Calculated properties

| compound | symmetry | theory | result |
|---|---|---|---|
| triclinic Cs₂As₆Te | P-1, triclinic | r²SCAN+rVV10 | mean surface energy of the equilibrium shape 0.20 J/m²; share of the equilibrium shape on its main form of face 15 %; flatness of the equilibrium shape 1.08; elongation of the equilibrium shape 1.12; sphericity of the equilibrium shape 0.94; formation energy of a 5 nm particle -0.316 eV per atom |
| tetragonal Ti₂TaO₅N | I4₁md, tetragonal | HSE06 hybrid DFT | computed band gap 2.84 eV |
| orthorhombic Cu₅Sc₃In₂O₁₀ | C222₁, orthorhombic | r2SCAN meta-GGA | net magnetic moment 0.00 μB/atom |
| trigonal Ta₃RhGe₂C | P3m1, trigonal | r2SCAN meta-GGA | net magnetic moment 0.00 μB/atom |